zinc-blende InP (space group F-43m), vacancy of P, charge +3, atom: P with 4 In at 2.49 to 2.61 Å, 4.2 Å from the defect; r²SCAN ΔSCF (remark: such values missed their lab check, which had only other elements; one k-point can split like atoms by about 0.3 eV); P 2p core-level shift relative to the perfect crystal: 0.81 eV; P 2p BE shift due to initial-state effects, relative to the perfect lattice: 0.83 eV; final-state relaxation contribution to the P 2p BE shift from the perfect-lattice value: -0.02 eV
4H-SiC (space group P63mc), F on C's site next to P on C's site, 4H polytype, charge +2, on the C site with 4 Si at 1.89 Å, atom: P with 4 Si at 2.16 to 2.22 Å, part of the defect; r²SCAN ΔSCF (remark: such values missed their lab check, which had only other elements); ΔE_B(P 2p) relative to P_Si (q = +1): -2.57 eV; initial-state P 2p binding-energy shift with respect to the P_Si defect with charge +1: -2.37 eV; final-state screening term in ΔE_B(P 2p) relative to P_Si(q = +1): -0.20 eV